First-principles data

Within HSE12, a sheet of Ti2PdS6 (P-1) (3 layers) is found to have an electron affinity χ of 5.02 eV. A 2D sheet of rhombohedral Cu2SnBr6 (R-3) (3-layer-thick film) was studied in r²SCAN+D3(BJ), where its electron affinity χ equals 5.48 eV. Within r2SCAN meta-GGA, the (100) surface of TiMnO4 (I-4m2) (3.7 Å film) is found to have an electron affinity χ of 5.77 eV. Within HSE12, tetragonal WTiO4(110) (I4_1md) (7.1 Å thick film) (remark: doubtful) is found to have an electron affinity χ of 4.31 eV. orthorhombic Mn2HfWO8(010) (Cmmm) (7.0 Å thick film) was studied in r²SCAN+rVV10 (remark: not the ground state), where its electron affinity χ equals 5.55 eV. A (100) film of K2CdGeSe4 (about 8 Å thick (on the ordered crystal's own axes), with S for the outermost Se) was studied in DFT-LDA, where its electron affinity χ equals 4.17 eV. monoclinic MgZn3S4(010) (Cm) (5.8 Å thick film) was studied in r2SCAN meta-GGA, where its electron affinity χ equals 3.03 eV. The (100) surface of Sr2OPo (P4/nmm) (9.6 Å film) was studied in HSE06 hybrid DFT, where its electron affinity χ equals 2.06 eV. Within DFT-LDA, a 2D sheet of monoclinic WMoSe2Te2 (Cm) (1 monolayer) is found to have an electron affinity χ of 4.02 eV. Within r2SCAN meta-GGA, monoclinic Cs2AuCuSe2(010) (C2/m) (10.8 Å thick film) is found to have an electron affinity χ of 0.77 eV. monoclinic K2CaSn2S4(010) (C2/m) (4.0 Å thick film) was studied in DFT (PBEsol), where its electron affinity χ equals 3.13 eV. Within BLYP+D3, the Bi_{S} defect (next to 1 Sb) in a sheet of SbS2 (1 out of 20) (remark: doubtful: the cells may differ in a second way, such as a distortion that only some of them made, so their differences needn't come from the stated change) is found to have an electron affinity χ of 4.10 eV. Within HSE06 hybrid DFT, the (0001) surface of AcAt3 (P63/m) (7.4 Å film) is found to have an electron affinity χ of 3.25 eV. A sheet of GeP (R3m) (1 layer) was studied in HSE06+D3(BJ), where its electron affinity χ equals 4.09 eV. The (100) surface of Ag2SnS2Se (Cmc21) (6.1 Å film) was studied in HSE06 hybrid DFT, where its electron affinity χ equals 3.77 eV. orthorhombic Ag2TlAsS4(010) (I222) (10.2 Å thick film) was studied in HSE06 hybrid DFT, where its electron affinity χ equals 3.75 eV. orthorhombic Cu2SiO3(110) (Cmc2_1) (4.7 Å thick film) was studied in DFT-LDA, where its electron affinity χ equals 4.95 eV. A 2D sheet of In2Ga2S3Se was studied in r2SCAN meta-GGA (remark: doubtful), where its electron affinity χ equals 4.16 eV. A 2D sheet of monoclinic CaCdI4 (C2/m) (1 monolayer) was studied in TASK, where its electron affinity χ equals 3.38 eV. orthorhombic RbH2OF(010) (Pnma) (6.2 Å thick film) was studied in vdW-DF3-opt2, where its electron affinity χ equals 1.73 eV. tetragonal CuAlSe2(101) (P4_2/m) (4.2 Å thick film) was studied in PBEsol+D3(BJ), where its electron affinity χ equals 3.58 eV. Within HSE06 hybrid DFT, tetragonal Ga2PBi(110) (I-42d) (4.2 Å thick film) is found to have an electron affinity χ of 3.35 eV. A 2D sheet of Hf4TiSSe9 was studied in HISS, where its electron affinity χ equals 4.98 eV. Within rev-vdW-DF2, the (010) surface of Pb5STe4 (C2/m) (4.5 Å film) is found to have an electron affinity χ of 3.52 eV.